Computed values

With r2SCAN+U, we obtain for a random alloy of In2V0.75Ti0.25O5 (Pna21) a mean sizes of spin moments in atomic spheres (V) of 0.75 μB.
Calculations on a Va(F) center in rubidium sodium aluminum fluoride Rb2NaAl6F21 (C2) (4c site (0.14, 0.72, 0.12)) with r2SCAN with HSE06 band edges (remark: By its imaginary polar vibration the perfect crystal would distort at 0 K, and these numbers are for the undistorted form) yield an emission width at 300 K (hole capture at charge 0) of 0.98 eV.
With r2SCAN, we obtain for a (104)-oriented surface of Co-Pt compound Co3Pt5 (P4/mmm) (outermost layer Co3Pt5, subsurface Co3Pt5) an outer atoms move out from slab middle (Pt) of 0.00 Å and an outer atoms move out from slab middle (Co) of -0.10 Å.
With r2SCAN with HSE06 band edges, we obtain for a Si(Ga) center in CuAu-ordered In0.5Ga0.5P (P-4m2) a transition level above valence band (+1/0) of 1.74 eV and a transition level below conduction band (+1/0) of 0.01 eV.
With r2SCAN with HSE06 band edges, we obtain for a Li(Mg) center in calcite-type magnesium carbonate (growth conditions most conducive to defect formation) (remark: further charges may be stable) a formation energy with Fermi level in mid gap of -0.40 eV.
Calculations on a (110)-oriented surface of yttrium scandium oxide Y7ScO12 (C2/c) (outermost layer YO2, subsurface Sc2O2, from the bulk band edges) with HSE06 yield an ionization energy of 6.33 eV.
Calculations on Ba on K's site in K2Pb(SO4)2 (R-3m) (in the growth that favours it most) with r2SCAN with HSE06 band edges (remark: further charges may be stable) yield a formation energy with Fermi level at valence band top (charge +1) of -2.59 eV and a formation energy with Fermi level at valence band top (charge 0) of 2.40 eV.
Calculations on a Va(Rb) center in ordered RbZnAs0.5P0.5 (P-6m2) with r2SCAN+rVV10 with HSE06 band edges yield a transition level above valence band (0/-1) of 0.05 eV and a transition level below conduction band (0/-1) of 1.13 eV.